Simulation summary

With ωB97M-V/SMD//B3LYP-D4, we obtain for the aqueous cleavage of the Si-N bond of Si(OH)2-NH in the ring Si(OH)2NH(SiH2NH)3 (a cluster model of silicon nitride) by F⁻ (3 further explicit waters, etchant at 1 mol/L, associative path) (remark: this method missed its lab check) an E<sub>elec</sub> of the Si–N cleavage/H-transfer transition state TS3 relative to the sum of the isolated reactant energies of 2.8 kJ/mol and a ΔE<sub>el</sub>(separated reactants → product complex) of -66.8 kJ/mol.
Calculations on aqueous-phase scission of the gallium–arsenic bond in Ga(OH)<sub>2</sub>(H<sub>2</sub>O)-AsH<sub>2</sub> (a molecular model for GaAs) by H<sub>3</sub>PO<sub>4</sub> (6 extra explicit H2O, [etchant] = 1 M, incoming ligand coordinates to the metal first) with ωB97M-V/SMD//B3LYP-D4 (remark: this method missed its lab check; the vibrations don't confirm a saddle; includes the metal's uptake of water; the metal may hold too few waters) yield an electronic energy of the third transition state (Ga–As bond breaking) with respect to the separated reactants of -82.0 kJ/mol.
With ωB97M-V/SMD//B3LYP-D4, we obtain for the aqueous cleavage of the In-O bond of In(OH)2(H2O)-OIn(OH)2(H2O) (a cluster model of In2O3) by oxalic acid (3 further explicit waters, etchant at 1 mol/L, a path on which the metal first binds the new group) (remark: this method missed its lab check; no saddle was found, so a constrained structure stands in for it; includes the metal's uptake of water; the metal may hold too few waters; forms with a further bridge, which can be much lower, were left out) an electronic energy of the third transition state (In–O bond breaking) with respect to the separated reactants of -170.9 kJ/mol.
Calculations on the aqueous cleavage of the W-O bond of WO2(OH)-OWO2OH (a cluster model of WO3) by HCl (3 further explicit waters, etchant at 1 mol/L, its parts already together, a path on which the metal first binds the new group) with ωB97M-V/SMD//B3LYP-D4 (remark: this method missed its lab check; no saddle was found, so a constrained structure stands in for it; includes the metal's uptake of water; the metal may hold too few waters; forms with a further bridge, which can be much lower, were left out) yield an electronic energy of the third transition state (W–O bond breaking) with respect to the separated reactants of -64.7 kJ/mol.